Compound  System  Method  Remark  Log10 of the net rate per site in s⁻¹, ignoring competing reactions (150 °C)  Log10 of the net rate per site in s⁻¹, ignoring competing reactions (250 °C)  Log10 of the net rate per site in s⁻¹, ignoring competing reactions (350 °C)
a-HfO2 with an OH site density of 6.7 sites/nm²  reaction O-[C3H9Si]* + Y(MeCp)3 → O-Y(MeCp)2* + [C3H9Si]MeCp (Y(MeCp)3 = tris(methylcyclopentadienyl)yttrium) at a full inhibitor layer of (dimethylamino)trimethylsilane (bound by SiMe3(NMe2) + H* → SiC3H9* + C2H7N; 2.5 per nm²), less one molecule per cell,, 1.19 nm² supercell, gas pressure 10 Pa  transition-state theory on optB88-vdW//r2SCAN+rVV10  not checked against measurements; a higher saddle may lie on the way; a spectator ligand has slipped on or left its metal; one patch of a glass that a learned potential made; with estimated vibrations  -29.8  -24.1  -20.8